DFT results

| Formula | System | Method | Remark | Result |
|---|---|---|---|---|
| intermediate species in the vapor-phase oxidative addition Pt(CH<sub>3</sub>)<sub>2</sub> + SiH<sub>2</sub>Cl<sub>2</sub> → Pt(SiH<sub>2</sub>Cl)(CH<sub>3</sub>)<sub>2</sub>Cl | singlet, with both the old and the new bonds | ωB97X-D3(BJ) | - | entropy at 298 K and 1 bar relative to the separated reactants -163.8 J/(mol K); Pt-H distance (additional bond between the two reactants) 1.75 Å; Pt-H Mayer bond order (additional bond between the two reactants) 0.36; total Hirshfeld charge on the first reactant's atoms -0.01 e |
| helium–bromine neutral-atom pair in isolation | lowest electronic state found, head-on collision, by centre-of-mass energy | scalar-relativistic CCSD(T) | not checked against measurements | distance of closest approach (at 1000 eV) 0.237 Å; distance of closest approach (at 3000 eV) 0.1356 Å |
| surface V_Sc on ScSi(010) (CrB prototype, Sc/Si termination) | ideal cut, lowest-energy termination | r2SCAN | not checked against measurements; uses lower magnetic states in which it wasn't relaxed | Vineyard attempt frequency (across [001]) 21 THz; magnitude of the saddle's imaginary frequency (across [001]) 3.5 THz |
| gas-phase reaction Al(SMe)3 → Al(SMe)2 + SMe | - | a collision-limit estimate on CCSD(T)//PBE0-D3(BJ) | not checked against measurements | log10 of an upper bound on the high-pressure rate constant in s⁻¹ (200 °C) -21.0; log10 of an upper bound on the high-pressure rate constant in s⁻¹ (300 °C) -13.9; log10 of an upper bound on the high-pressure rate constant in s⁻¹ (400 °C) -8.9 |
| CH-covered Si-terminated NiSi<sub>2</sub>(111) | 1.15 nm² cell | RPBE//rev-vdW-DF2 | not checked against measurements; the surface itself rearranges; may be far too high, as forms that rebuild the surface were set aside | mean formation energy per adsorbate (7.8 per nm², against CH4(g) and H2(g)) 2.00 eV |
| Cu(111) (clean surface) | reaction C6H13S* + H2 → HexSH + H* at a full inhibitor layer of hexanethiol (bound by HexSH → C6H13S* + ½ H2; 6.1 per nm²), 1.48 nm² cell, gas at 10 Pa | transition-state theory on rev-vdW-DF2//r²SCAN+rVV10 | r2SCAN+rVV10 missed its lab check on layers' densities and losses; a higher saddle may lie on the way | log10 of the net rate per site in s⁻¹, ignoring competing reactions (150 °C) -10.9; log10 of the net rate per site in s⁻¹, ignoring competing reactions (250 °C) -8.2; log10 of the net rate per site in s⁻¹, ignoring competing reactions (350 °C) -6.4; log10 of the net rate per site in s⁻¹, ignoring competing reactions (450 °C) -5.1 |
| gaseous IrMe(CO)2⁻ | doublet, anion of: dicarbonyl(methyl)iridium | ωB97X-D3(BJ) | - | Hirshfeld charge on the Ir atom -0.15 e; Hirshfeld charge on the methyl ligand -0.35 e; least positive Hirshfeld charge on one carbonyl ligand -0.28 e; most positive Hirshfeld charge on one carbonyl ligand -0.22 e; Hirshfeld spin population on the Ir atom 0.61; Hirshfeld spin population on the methyl ligand 0.07 |
| a-In–Ga–Zn–O with cation ratio In:Ga:Zn = 1:1:2 | In atom (bonded to 5 O; 3.82 Å from the defect) at interstitial H (charge +1; as a hydroxyl; nearest metals Ga at 2.3 Å, Zn at 2.4 Å, Ga at 2.7 Å, Zn at 2.9 Å and Ga at 3.6 Å) | LAK on r²SCAN geometries | such values missed their lab check, which had only other elements; a learned potential made the glass | quadrupole coupling C_Q of ¹¹⁵In -308 MHz |